Simulation summary

zinc-blende InP (F-43m), B on P's site, neutral, 2 unpaired electrons; PBEsol (remark: rough, as its electronic state depends on the k-points; sensitive to a small gap between the defect's levels); on-site force constant of B (softest direction): 7.8 eV/Å²; on-site force constant of B (intermediate direction): 7.8 eV/Å²; on-site force constant of B (stiffest direction): 10.9 eV/Å²
wurtzite gallium nitride (P6_3mc), B interstitial (B(i)), q = +1; PBEsol; on-site force constant of B (softest direction): 3.2 eV/Å²; on-site force constant of B (intermediate direction): 3.2 eV/Å²; on-site force constant of B (stiffest direction): 80.9 eV/Å²